Computed values

Li3SrAlS4 (P21/m)
functional: PBEsol, at the ground state's structure
estimated EC − E_5d(Ce³⁺): 1.32 eV

orthorhombic calcium orthosilicate (Fddd)
functional: PBEsol, at the ground state's structure
estimated EC − E_5d(Ce³⁺): 0.50 eV